DFT results

| formula | system | functional | remark | log10(r_net / s⁻¹) per site at 150 °C, competing reactions neglected | log10(r_net / s⁻¹) per site at 250 °C, competing reactions neglected | log10(r_net / s⁻¹) per site at 350 °C, competing reactions neglected |
|---|---|---|---|---|---|---|
| amorphous SiO2 with 4.1 OH per nm² | reaction O-H* + Ru(PhEt)(Et-chd) → O-Ru(PhEt)(Et-chd·H)* (Ru(PhEt)(Et-chd) = (1-ethyl-1,4-cyclohexadiene)(ethylbenzene)ruthenium) at a full inhibitor layer of (dimethylamino)trimethylsilane (bound by SiMe3(NMe2) + H* → SiC3H9* + C2H7N; 2.8 per nm²), 1.45 nm² cell, gas at 10 Pa | transition-state theory on optB88-vdW//r2SCAN+rVV10 | not checked against measurements; a higher saddle may lie on the way; a spectator ligand has slipped on or left its metal; an unconfirmed saddle; crowded by its periodic images; one patch of a glass that a learned potential made; the product can fall back, so it assumes a further step that takes 1 s; the slab has a lower form; with estimated vibrations | -39.8 | -35.3 | -32.3 |